DFT results

| Crystal | Space group | System | Method | Valence band maximum below the vacuum level [eV] |
|---|---|---|---|---|
| AuAlS2 | P2/c, #13 | (010) surface plane, 3.5 Å film | HSE06 | 5.93 |